Computed values

Formula & Space group & Case & Theory & Remark & Maximum local spin moment [μ_B] & measured \\
\hline
CsVI3 & P63/mmc & - & DFT (PBEsol) & - & 2.475 & ordered moment = 1.64 μB (CsNiCl3 type, for V, neutron diffraction) \\
TiWV2O8 & P2 & 1/1 superlattice & SCAN & - & 1.804 & - \\
CoCl2 & - & nanosheet, bilayer, 180° twist, Cl above subsurface Cl & DFT (PBEsol) & - & 2.442 & - \\
GdC & Fm-3m & - & PW91 & - & 7.197 & - \\
MoVSe4 & P-6m2 & - & rev-vdW-DF2 & - & 0.839 & - \\
CsVBr3 & P63/mmc & - & LDA+U & not the ground state & 2.701 & ordered moment = 1.87 μB (CsNiCl3 type, for V, neutron diffraction) \\
CoBr2 & - & nanosheet & LDA (VWN) & - & 2.406 & - \\
La2MnCoGe2 & P-4m2 & - & BLYP & doubtful & 2.215 & - \\
TiGaAl2Sb4 & P-4m2 & - & rVV10 & - & 0.814 & - \\
HfVO4 & Cmmm & 1/1 superlattice & r2SCAN meta-GGA & - & 1.022 & - \\
VPO3 & - & sheet, two layers, turned 180°, O over O & r2SCAN+rVV10 & doubtful & 2.309 & - \\
Fe2NiB3 & Cmcm & - & DFT (PBEsol) & - & 0.739 & - \\
EuCd2Sb2 & P-3m1 & - & RPBE & - & 7.013 & - \\
MnBi2Te4 & - & sheet, two layers, turned 180°, Te over Te & r2SCAN+rVV10 & - & 4.332 & - \\
NiClBr & - & nanosheet & PBE+D3(BJ) & - & 1.443 & - \\
VWFe4Al2 & P4/mmm & 1/1 superlattice & DFT-LDA & - & 0.000 & - \\
EuCd2As2 & P-3m1 & - & RPBE & - & 6.967 & - \\
TaCrP2 & Imm2 & - & DFT (PBEsol) & doubtful & 0.000 & - \\
KLaRu2O6 & P4/mmm & - & DFT (PBE) & doubtful & 0.198 & - \\
Hf2Zr2NbVN6 & P3m1 & 1 + 1 superlattice & HSE06 hybrid DFT & not the ground state & 1.869 & - \\
LaGdGe2Sn2 & I-4m2 & 1/1 superlattice & DFT (PBE) & - & 6.985 & - \\
rhodochrosite (MnCO3) & R-3c & - & r2SCAN meta-GGA & not the ground state & 4.576 & ordered moment = 5 μB (calcite, for Mn) \\
Ti2CoRuPt2Cu2 & Pmmm & 1 + 1 superlattice & DFT (PBEsol) & - & 0.120 & - \\
Cr2Se2Te & - & nanosheet & HSE06 hybrid DFT & - & 3.351 & - \\